Calculated properties

PBE+D3(BJ) predicts that GaAl2B3N6 [Cm] (+0.75% uniaxial strain along [010]) (remark: doubtful) has a m_h* (harmonic average over directions) of 0.813 m_0.
GFN1-xTB (tight binding) predicts that GeSi4C4Sn [P3m1] has a mean atomic volume of 13.6 A^3/atom.
PET-OMat-S (machine-learned potential) gives the zirconium tungsten hafnium nitride ZrWHf2N4 [P-3m1] an incompressibility of 254 GPa.
LAK predicts that Nb5C2N3 [R-3m] (at 8 GPa) has a D(E) averaged from about 0.2 eV below to about 0.2 eV above E_F of 0.402 states/eV per atom.
PBE predicts that the Rh-Ni-Cu compound RhNiCu [I4mm] has a cell parameter a of 2.650 Å, a c-axis lattice parameter of 10.68 Å, a D_calc of 9.977 g/cm³, a mean nearest-neighbour (NN) spacing of 2.542 Å, a shortest center-to-vertex distance in the Rh coordination polyhedron of 2.559 Å and a maximum distance from Rh to its first-shell neighbors of 2.660 Å.
r2SCAN predicts that the scandium indium aluminum oxide Sc2InAlO6 [P-6m2] (on the lattice of Sc2GaAlO6) has a mean nearest-neighbour (NN) spacing of 1.943 Å and an avg. NN distance at the In site (5 neighbors) of 1.979 Å.
PBE gives HfTi3O8 [Pmmm] a mean atomic volume of 9.8 A^3/atom.
PBEsol predicts that Y2AlN3 [P63mc] has an incompressibility of 130 GPa.